{"formula": "cubic Laves phase Co2Y", "xc": "PBEsol", "lowest optical phonon at the zone centre (negative if imaginary) [cm⁻¹]": 113.2}
{"formula": "scandium orthoniobate (ScNbO4)", "sg": "P-4m2", "xc": "PBEsol", "volume [Å³ per atom]": 10.4}
{"formula": "NiCoFe2", "sg": "P4/mmm", "case": "(001) in-plane biaxial strain of +0.5%", "xc": "PW91", "net magnetic moment [μB per atom]": 1.89}
{"formula": "Al4Ge", "sg": "R-3m", "xc": "MACE-MPA-0 (machine-learned potential)", "bulk modulus [GPa]": 48}